Calculated properties

crystal & symmetry & system & theory & remark & result \\
\hline
adsorption layer of PF$_{3}$ on the molybdenum/nitrogen-terminated (001) facet of beta-phase Mo$_{2}$N & - & cell cross-section 1.08 nm^2 & rev-vdW-DF2 & - & work function Φ at 5.6 nm⁻² 4.95 eV; Δq$_{Bader}$ per adsorbate (mean, negative for electron gain) at 5.6 nm⁻² -0.19 e \\
rhodium & No. 225 & freestanding 0.67 nm (110) film, 5 atomic layers thick, top surface covered by an ordered oxygen overlayer at 9.8 atoms nm⁻² & RPBE on rescaled r2SCAN geometries & this method missed its lab check on elements' work functions & electron work function W, mean of the top and bottom sides 4.63 eV \\
titanium aluminide & No. 123 & freestanding [001]-oriented nanowire, 0.63 nm in diameter,, indices of the four-atom cell, 8 atoms per repeat, as Al4Ti4 & RPBE on rescaled r2SCAN geometries & this method missed its lab check on elements' work functions & work function 3.52 eV \\
CoAl & Pm-3m & free-standing 0.8 nm thick (110) film, 4 atomic layers, with 8.9 F atoms/nm² adsorbed in an ordered layer on the top face & DFT (PBEsol) & this method missed its lab check on elements' work functions & electron work function W, mean of the top and bottom sides 5.01 eV \\
Mo3Al & Pm-3n & free-standing 0.93 nm thick (100) film, 7 atomic layers, both faces Al/Mo-terminated & RPBE on rescaled r2SCAN geometries & this method missed its lab check on elements' work functions & work function 4.52 eV \\
pseudomorphic Ni/Re(0001) & - & 3 ML thick & r2SCAN+rVV10 & - & work function 4.38 eV; shortest distance between the first layer and substrate Re atoms 2.57 angstrom; average Bader charge of the first-layer atoms -0.09 e; abs(μ$_{spin}$) per atom (Hirshfeld, top layer) 0.91 μB; d-band center of the top layer relative to the Fermi level -1.56 eV \\
adlayer of acac on Ru/Si-terminated CsCl-type RuSi(110) & - & 0.97 nm² cell, acac: acetylacetonate & rev-vdW-DF2 & - & work function Φ at 4.1 nm⁻² 3.76 eV; Δq$_{Bader}$ per adsorbate (mean, negative for electron gain) at 4.1 nm⁻² -0.85 e; work function Φ at 5.1 nm⁻² 4.61 eV; Δq$_{Bader}$ per adsorbate (mean, negative for electron gain) at 5.1 nm⁻² -0.76 e \\
an adlayer of CoCp on Co(0001) & - & 1.33 nm² cell & rev-vdW-DF2 & - & work function Φ at 0.8 nm⁻² 4.64 eV; Δq$_{Bader}$ per adsorbate (mean, negative for electron gain) at 0.8 nm⁻² 0.12 e; work function Φ at 1.5 nm⁻² 4.44 eV; Δq$_{Bader}$ per adsorbate (mean, negative for electron gain) at 1.5 nm⁻² 0.04 e; work function Φ at 2.3 nm⁻² 4.32 eV; Δq$_{Bader}$ per adsorbate (mean, negative for electron gain) at 2.3 nm⁻² 0.01 e \\
clean W(110) surface after uptake of 1.2 H atoms/nm² & - & 0.85 nm^2 surface supercell & rev-vdW-DF2//r2SCAN+rVV10 & r2SCAN+rVV10 missed its lab check on level shifts & work function 4.98 eV; shift in work function (ΔΦ) caused by the surface modification -0.02 eV \\
copper & No. 225 & freestanding 0.89 nm (100) film, 5 ML thick & RPBE on rescaled r2SCAN geometries & this method missed its lab check on elements' work functions & work function 4.24 eV \\
initially bare TiN(100), after replacing 2.8 N per nm² by O & - & 0.71 nm² cell & r2SCAN+rVV10 & - & work function 2.61 eV; shift in work function (ΔΦ) caused by the surface modification -0.19 eV \\
pseudomorphic Ti on 1L-WSe$_{2}$ & - & 3 ML thick & r2SCAN+rVV10 & - & work function 3.64 eV; shortest distance between the first layer and substrate Se atoms 2.54 angstrom; abs(μ$_{spin}$) per atom (Hirshfeld, top layer) 2.06 μB; d-band center of the top layer relative to the Fermi level 1.32 eV \\
1,3-CHD/Ir(111) & - & 1.61 nm² cell, chd: 1,3-cyclohexadiene & rev-vdW-DF2 & - & work function Φ at 2.5 nm⁻² 3.86 eV; Δq$_{Bader}$ per adsorbate (mean, negative for electron gain) at 2.5 nm⁻² -0.21 e \\
Au & Fm-3m & free-standing 1.24 nm thick (100) film, 6 atomic layers & RPBE on rescaled r2SCAN geometries & this method missed its lab check on elements' work functions & work function 4.91 eV \\
clean Ru(0001) surface after uptake of 11.9 Cl atoms/nm² & - & 0.76 nm^2 surface supercell & rev-vdW-DF2//r2SCAN+rVV10 & r2SCAN+rVV10 missed its lab check on level shifts & work function 5.79 eV; shift in work function (ΔΦ) caused by the surface modification 0.56 eV \\
MoP & P-6m2 & free-standing 1.12 nm thick (10-10) film, 8 atomic layers, unlike faces with the top one P-terminated, with 9.7 N atoms/nm² adsorbed in an ordered layer on the top face & PBEsol on rescaled r2SCAN geometries & this method missed its lab check on elements' work functions & electron work function W, mean of the top and bottom sides 4.71 eV \\